First-principles data

Q: What does r2SCAN give for ScSiIO₆ in P312, No. 149?
A: The harmonic mean of the directional hole effective masses is 0.792 m0 and the median optical transition energy is 5.203 eV.

Q: What does PBEsol give for MgZn₅S₃Te₃ in P3m1, No. 156 (-0.75% strain applied along the [112̄0] axis)?
A: The harmonic mean of the directional hole effective masses is 0.248 m0, the strain energy E_s is 0.343 meV atom⁻¹ and the axial stress under uniaxial loading (tensile positive) is -0.524 GPa.